r²SCAN predicts that oxygen-vacancy–nitrogen complex near the amorphous SiO₂/amorphous InGaZnO₄ interface (model no. 2) (6.6 angstroms inside the InGaZnO₄ (amorphous) from interface 1) (remark: one site in one model; a nearby site is lower; a lower state of another sort isn't counted; a lower structure may be missing; not checked against measurements) has a binding energy of N relative to a free N atom (positive if bound), Fermi level at midgap of amorphous InGaZnO₄ of 4.32 eV.